First-principles data

According to DFT (r2SCAN), C on the P site next to a P vacancy defect (C_P–Vac_P) in cubic indium monophosphide (F-43m, No. 216) has a (2+/0) thermodynamic transition level above the valence band edge of 0.17 eV.

At the r2SCAN with HSE06 band edges level, a Cd vacancy defect (Vac_Cd) in tetragonal CsRb2CdH5 (I4/mcm, No. 140) (in equilibrium with the phases into which the crystal would decompose) shows a formation energy in the +2 charge state with the Fermi level at the valence band maximum of -1.84 eV, a formation energy in the +1 charge state with the Fermi level at the valence band maximum of -0.10 eV, a formation energy in the 0 charge state with the Fermi level at the valence band maximum of 1.38 eV and a formation energy in the -2 charge state with the Fermi level at the valence band maximum of 7.31 eV.

According to DFT (r2SCAN), a self-trapped hole (STH) in orthorhombic TiSn7O16 (Immm, No. 71) has a trapping energy of 0.30 eV, a level position above the VBM of 1.37 eV, a strain energy of the distorted lattice of 1.07 eV and a hopping activation energy Ea of 0.27 eV.

According to hybrid DFT (HSE06), the (001) surface plane of tetragonal Sr2Fe2OSe2F2 (I4/mmm, No. 139) (outermost layer a half-occupied layer of Se, subsurface Fe2O, from the bulk band edges) has an EA of 3.9 eV.